Calculations on the gas-phase ion-pair formation e⁻ + dmp → (CH3)2NCH2CHCH2⁺ + H⁻ + e⁻ (parent molecule: 3-dimethylaminopropyl radical) with ωB97M-V//ωB97X-D3(BJ) (remark: not checked against measurements) yield a thermochemical onset at 0 K of 8.30 eV.
With ωB97M(2)//PBE0-D3(BJ), we obtain for the gas-phase reaction AsH2 → AsH + H a bond dissociation enthalpy, ΔH_298 of 291.0 kJ mol⁻¹.